Task: estimate the r²SCAN result for Pd2Pt2Cu5 in P-1.
Answer: average Bader charge of Pd -0.17 e, average Bader charge of Pt -0.53 e and average Bader charge of Cu 0.28 e

Q: What does r²SCAN give for Sc8Fe2Al in C2/m?
A: The mean atomic volume is 21.5 Å³ per atom.

Task: estimate the r²SCAN result for CaAg5Zn2 in Immm.
Answer: average Bader charge of Ca 1.43 e, average Bader charge of Ag -0.28 e and average Bader charge of Zn 0.00 e

Q: What does r²SCAN give for Ta4MoC4 in I4/m?
A: The CIELAB lightness L* is 78, the redness (a*) is 0.00, the CIELAB b* (+ yellow, − blue) is 3 and the C* value in CIELAB color space is 3.